DFT results

DFT (r2SCAN) predicts that SrRuVO6 (P3) has a root-mean-square displacement of oxygen along the c axis at 298 K of 0.103 Å and an rms vibrational amplitude of oxygen in a direction perpendicular to c at 298 K of 0.094 Å.